monoclinic Sc$_5$AsSe$_5$ [C2/m, No. 12] was studied in GGA-PBEsol, where its phonon-limited electrical resistivity at 300 K in the lowest-resistivity direction equals 23.09 μΩ·cm, its ratio of the largest to the smallest principal resistivity equals 1.40, its resistivity due to phonon scattering at 77 K, calculated with Ziman's formula equals 3.20 μΩ·cm, its temperature coefficient of resistivity (TCR) due to electron-phonon scattering at 300 K equals 0.377 % per K, its Drude relaxation time at 300 K equals 14.6 fs and its PBEsol plasma energy equals 3.59 eV.
orthorhombic Mn$_2$Co$_3$Al [Cmmm, No. 65] was studied in GGA-PBEsol, where its phonon-limited electrical resistivity at 300 K in the lowest-resistivity direction equals 8.44 μΩ·cm.
orthorhombic LaYPd$_4$ [Cmcm, No. 63] was studied in r²SCAN, where its phonon-limited electrical resistivity at 300 K in the lowest-resistivity direction equals 15.82 μΩ·cm.
Within r²SCAN, Tb2NiIr [P21/m] is found to have a phonon-limited electrical resistivity at 300 K in the lowest-resistivity direction of 22.61 μΩ·cm.
Within r²SCAN, rhombohedral DyGa$_3$ [R$\bar{3}$m, No. 166] is found to have a phonon-limited electrical resistivity at 300 K in the lowest-resistivity direction of 23.09 μΩ·cm.
orthorhombic Nb$_3$ZnC [Cmcm, No. 63] was studied in r²SCAN, where its phonon-limited electrical resistivity at 300 K in the lowest-resistivity direction equals 34.47 μΩ·cm.
Within GGA-PBEsol, tetragonal Fe$_4$Ni$_5$ [I4/mmm, No. 139] is found to have a phonon-limited electrical resistivity at 300 K in the lowest-resistivity direction of 2.68 μΩ·cm, a mean spin polarisation of the phonon-limited current of 84 %, a magnitude of the mean spin polarization P of the phonon-limited conductivity of 84 % and a max. current spin polarization P$_{max}$ over all directions (e–ph scattering only) of 93 %.
monoclinic YFe$_{10}$Si$_2$ [C2/m, No. 12] was studied in GGA-PBEsol, where its phonon-limited electrical resistivity at 300 K in the lowest-resistivity direction equals 74.67 μΩ·cm, its mean spin polarisation of the phonon-limited current equals 58 %, its magnitude of the mean spin polarization P of the phonon-limited conductivity equals 58 % and its max. current spin polarization P$_{max}$ over all directions (e–ph scattering only) equals 68 %.
Within r²SCAN, AlB2-type ZrB$_2$ [P6/mmm, No. 191] is found to have a phonon-limited electrical resistivity at 300 K in the lowest-resistivity direction of 4.84 μΩ·cm.
Within GGA-PBEsol, orthorhombic SrCa$_2$Zn$_2$ [Cmmm, No. 65] is found to have a phonon-limited electrical resistivity at 300 K in the lowest-resistivity direction of 16.12 μΩ·cm, a ratio of the largest to the smallest principal resistivity of 2.84, a resistivity due to phonon scattering at 77 K, calculated with Ziman's formula of 4.78 μΩ·cm, a temperature coefficient of resistivity (TCR) due to electron-phonon scattering at 300 K of 0.347 % per K, a Drude relaxation time at 300 K of 12.8 fs and a PBEsol plasma energy of 3.99 eV.
tetragonal Nb$_5$S$_4$ [I4/m, No. 87] was studied in r²SCAN, where its phonon-limited electrical resistivity at 300 K in the lowest-resistivity direction equals 76.47 μΩ·cm.
Within r²SCAN, tetragonal Sc$_2$Mg$_2$Rh [I4/mmm, No. 139] is found to have a phonon-limited electrical resistivity at 300 K in the lowest-resistivity direction of 15.11 μΩ·cm.
tetragonal Fe$_5$Pd [P4/mmm, No. 123] was studied in GGA-PBEsol, where its phonon-limited electrical resistivity at 300 K in the lowest-resistivity direction equals 18.03 μΩ·cm, its mean spin polarisation of the phonon-limited current equals 84 %, its magnitude of the mean spin polarization P of the phonon-limited conductivity equals 84 % and its max. current spin polarization P$_{max}$ over all directions (e–ph scattering only) equals 86 %.
trigonal Fe$_2$Co$_3$Al [P$\bar{3}$m1, No. 164] was studied in GGA-PBEsol, where its phonon-limited electrical resistivity at 300 K in the lowest-resistivity direction equals 4.64 μΩ·cm, its mean spin polarisation of the phonon-limited current equals 91 %, its magnitude of the mean spin polarization P of the phonon-limited conductivity equals 91 % and its max. current spin polarization P$_{max}$ over all directions (e–ph scattering only) equals 92 %.
orthorhombic Ti$_4$GaC$_2$ [Cmcm, No. 63] was studied in GGA-PBEsol, where its phonon-limited electrical resistivity at 300 K in the lowest-resistivity direction equals 19.35 μΩ·cm, its ratio of the largest to the smallest principal resistivity equals 2.13, its resistivity due to phonon scattering at 77 K, calculated with Ziman's formula equals 2.41 μΩ·cm, its temperature coefficient of resistivity (TCR) due to electron-phonon scattering at 300 K equals 0.440 % per K, its Drude relaxation time at 300 K equals 14.2 fs and its PBEsol plasma energy equals 3.40 eV.
orthorhombic HfPd$_5$ [Cmmm, No. 65] was studied in GGA-PBEsol, where its phonon-limited electrical resistivity at 300 K in the lowest-resistivity direction equals 6.20 μΩ·cm, its ratio of the largest to the smallest principal resistivity equals 1.43, its resistivity due to phonon scattering at 77 K, calculated with Ziman's formula equals 1.13 μΩ·cm, its temperature coefficient of resistivity (TCR) due to electron-phonon scattering at 300 K equals 0.358 % per K, its Drude relaxation time at 300 K equals 39.8 fs and its PBEsol plasma energy equals 4.20 eV.